Computed values

1. amorphous indium gallium zinc oxide with an atomic ratio of In:Ga:Zn = 2:1:3, Ga atom (with a share of the trapped electrons; neighbours O at 1.84, 1.87 and 1.90 Å; nearest metal Zn at 2.45 Å; 2.87 Å from the defect) at an O vacancy holding one H (charge -1; as H on metal; the missing O was bonded to 2 In and 2 Zn; nearest metals In at 2.2 Å, In at 2.3 Å, Zn at 2.4 Å, Ga at 2.9 Å and Zn at 3.0 Å): LAK on r²SCAN geometries (remark: such values missed their lab check; a learned potential made the glass; it may ionize in a larger cell; metals trap two of the electrons, and in HSE06 such forms are almost never as stable as charge +1; the sign means little, as η is near 1) ⁷¹Ga quadrupole coupling constant (C_Q) 15.4 MHz, electric field gradient asymmetry parameter 0.99
2. polar orthorhombic (Pca21) HfO2 with Tm on 6.25% of the cation sites and compensating vacancies on 1.56% of the O sites, stress-free, one quasi-random Hf30Tm2O63 cell, uniform polarization reversal through the tetragonal structure: r²SCAN+rVV10 (remark: not checked against measurements; the tetragonal structure is distorted) switching barrier E$_b$ 66.0 meV per formula unit, E$_{reversed}$ − E$_{initial}$ (dopants fixed in place) 14.3 meV per formula unit, P$_s$ = ΔP/2 along the c axis 49.6 μC/cm²
3. polar o-phase (Pca21) ZrO$_2$ (100) film with 6 layers of metal ions and vacuum on both sides, polarization along c, 1×2 in-plane cell, no adsorbates, 1 Sn-for-Zr substitutions per 51 Å² cell, dopants one cation layer below the surface: r²SCAN+rVV10 (remark: this method missed its lab check; the doped film is only metastable with the dopants in the middle) segregation energy from the film's middle (negative if favorable) -0.068 eV per Sn
4. wurtzite AlN in P63mc, Mg on Al's site next to S on N's site, charge +1, spin 1/2, about Cs symmetry, nucleus: Al with 4 N at 1.87 to 1.90 Å, 1.9 Å from the atom with the most spin, mean of 2 alike: DFT-HSE06 (remark: the isotropic part lacks core polarization) ²⁷Al principal hyperfine constant A$_{ii}$ (smallest in magnitude) -24.8 MHz, intermediate-magnitude principal value of the ²⁷Al hyperfine tensor -26.6 MHz, largest-magnitude principal value of the ²⁷Al hyperfine tensor -27.5 MHz
5. hydroxyl-covered monoclinic ZrO$_2$(-111) with a bridging OH density of 4.5 × 10¹⁴ cm⁻², N atom (in C3H9NOZr; bonded to 2 C and Zr) of the adsorbed product of the step (O)2Zr(NEtMe)2* + H2O → (O)2Zr(NEtMe)(OH)* + HNEtMe (earlier: Zr(NEtMe)4 binds at O-H and loses NEtMe as HNEtMe, then the grafted group loses NEtMe as HNEtMe to another O-H), adsorbed at an areal density of 0.75/nm²: r²SCAN ΔSCF on r²SCAN+rVV10 geometries (remark: not checked against measurements; the product may have lower forms) N 1s core-level shift with respect to N bound to 2 C and Zr in gaseous Zr(NEtMe)4 -0.45 eV, initial-state part of the N 1s shift (relative to N bonded to 2 C and Zr in gaseous Zr(NEtMe)4) 0.31 eV, final-state (screening) part of the N 1s shift (relative to N bonded to 2 C and Zr in gaseous Zr(NEtMe)4) -0.76 eV
6. Ru atom at an interstitial site inside a suspended 2H-WSe$_2$ monolayer: DFT-HSE06 most stable charge state for E$_F$ at midgap 0.00 e, highest stable charge state 1 e, minimum stable charge state -1 e
7. monoclinic hafnium oxide in P2$_1$/c, complex of tungsten incorporated on the hafnium sublattice and lutetium incorporated on the hafnium sublattice (WHf–LuHf), charge 0, spin 1/2, about C1 symmetry, nucleus: Hf with 7 O at 2.04 to 2.32 Å, 3.41 Å from the atom with the most spin: r²SCAN on HSE06 geometries site spin magnetisation (Voronoi-cell integration) 0.010 electrons
8. N on O's site near the interface of amorphous HfO2 on amorphous InGa3Zn2O8, 1.9 Å into the amorphous HfO2 from interface 1, at a site bonded to 3 Hf + 1 Zn: DFT-HSE06 (remark: one site in one model; includes a wider rearrangement of the stack; not converged with the cell's size; this method missed its lab check) +5/+4 trap level above the valence band edge of amorphous InGa$_3$Zn$_2$O$_8$ 1.96 eV, trap depth below the conduction band of amorphous InGa$_3$Zn$_2$O$_8$, +5/+4 transition 0.90 eV, +5/+4 trap level above the valence band edge of amorphous HfO$_2$ 1.41 eV, trap depth below the conduction band of amorphous HfO$_2$, +5/+4 transition 4.15 eV, +4/-1 trap level above the valence band edge of amorphous InGa$_3$Zn$_2$O$_8$ 2.79 eV, trap depth below the conduction band of amorphous InGa$_3$Zn$_2$O$_8$, +4/-1 transition 0.07 eV
9. β-phase Ga$_2$O$_3$(-201) with an amorphous Al$_2$O$_3$ overlayer, O atom (bonded to 1 H at 0.97 Å and 3 Al at 1.97 to 2.02 Å; bonded to the added H; 0.9 Å into the amorphous Al2O3 from the interface) at interstitial H (charge +1; 0.5 Å into the amorphous Al2O3 from the interface) in a stack: PBEsol ΔSCF on HSE06 geometries (remark: atoms' shifts narrowly missed their lab check; one small model of the interface; the glass has partly ordered) ΔBE (O 1s, same atom, with defect minus without) 2.74 eV, initial-state O 1s binding energy shift relative to the same atom in the defect-free structure 2.52 eV, final-state (screening) contribution to the O 1s binding energy shift relative to the same atom in the defect-free structure 0.22 eV
10. gaseous MoO2((CH3)3CNH)(acac), acac: acetylacetonate: ωB97X-D3(BJ) net dipole moment 5.43 D
11. hexagonal lanthanum oxide, copper incorporated on the lanthanum sublattice (CuLa): r²SCAN with HSE06 band edges (remark: such peaks were too low in GaN; this method missed its lab check on levels) E$_{em}$ (radiative e⁻ capture, initial charge -1) 0.91 eV
12. the reaction Al(hfac)* → Al* + hfac* on Al/Cu-terminated θ-CuAl2(101), hfac: hexafluoroacetylacetonate: r²SCAN+rVV10//rev-vdW-DF2 (remark: the same calculation in rev-vdW-DF2 missed its lab check; a much lower path may exist) activation barrier relative to the adsorbed reactant 1.40 eV
13. amorphous InZnO_x (In/Zn = 2/1), In atom (bonded to 5 O; 3.99 Å from the defect) at an O vacancy with one H 3.8 Å away (charge -1; as H on metal; the missing O was bonded to 3 In and 1 Zn; the metals nearest to the vacant site are Zn at 1.8 Å, In at 1.8 Å, In at 2.2 Å, Zn at 2.9 Å and In at 3.2 Å): HSE06 on r²SCAN geometries (remark: such values missed their lab check, which had only other elements; a learned potential made the glass; it may ionize in a larger cell; metals trap two of the electrons, and in HSE06 such forms are almost never as stable as charge +1) indium-115 quadrupolar coupling C_Q -154 MHz
14. amorphous indium gallium zinc oxide with an atomic ratio of In:Ga:Zn = 10:1:1, O atom (bonded to 3 In; 2.71 Å from the defect) at an O vacancy (charge 0; the missing O was bonded to 4 In; nearest metals In at 1.5 Å, In at 1.9 Å, In at 2.4 Å, In at 2.6 Å and In at 3.7 Å): HSE06 on r²SCAN geometries (remark: such values missed their lab check; a learned potential made the glass; includes a lasting rearrangement of the glass) ¹⁷O quadrupolar coupling constant C_Q 4.74 MHz
15. isolated slab with 6 metal-atom layers built from bulk antipolar Pbca Hf$_{0.5}$Zr$_{0.5}$O$_2$ in the (100) orientation, Miller indices referred to a 10.0 × 5.2 × 5.1 Å cell, alternating Hf and Zr planes, 1 NH$_3$ adsorbed per 27 Å² cell on each surface: HSE06 on r²SCAN+rVV10 geometries (remark: not checked against measurements) E$_{surf}$ (mean of both faces, relative to the crystal and free NH3 at 0 K) 1.03 J/m², E − E$_{ref}$ (ref.: bulk monoclinic P21/c with isolated NH$_3$ at 0 K) 338.5 meV per cation, energy of the parent bulk crystal relative to the bulk monoclinic (P21/c) phase 55.4 meV per cation
16. cubic yttrium oxide, bismuth incorporated on the yttrium sublattice (BiY), Y site type: 6 × O at mean 2.28 Å, spin polarization 1 μB at q = +1 and 0 μB at q = 0: DFT-HSE06 (remark: one charge is never the lowest (negative U); such energies were too low in their lab check) vertical emission energy for radiative electron capture at charge state +1 2.92 eV, vertical photoionization energy for electron emission from charge state 0 4.99 eV